| formula | space group | method | result |
|---|---|---|---|
| Mg2Ni3Si | R-3m | DFT-r2SCAN | volume 12.9 Å³ per atom |
| NScTi | No. 156 | DFT-r2SCAN | net moment 0.11 μB per atom |
| CuZnSn3P5 | P1 | r2SCAN+rVV10 | density-of-states mass of the electrons 0.07 mₑ; electron mass in the lightest direction 0.07 mₑ; electron mass in the heaviest direction 0.08 mₑ; electrons' distance to the next band at their edge 2.01 eV; density-of-states mass of the holes 0.60 mₑ; hole mass in the lightest direction 0.18 mₑ |
| double perovskite strontium aluminum niobate | - | r2SCAN+rVV10 | density 5.54 g/cm³; energy above competing phases -67 meV/atom; cohesive energy 6.52 eV/atom |
| Hf2RuPd | Fm-3m | DFT-PBE | volume 17.8 Å³ per atom |
| Tl2Hg3S4 | C2/c | r2SCAN+rVV10 | lowest optical vibration at Γ 20 cm⁻¹; highest vibration at Γ, with the longitudinal shift 352 cm⁻¹ |
| BaGePt | No. 198 | DFT-r2SCAN | energy of formation -1.02 eV per atom |
| Li2TiP2 | P-3m1 | DFT-r2SCAN | volume 15.5 Å³ per atom |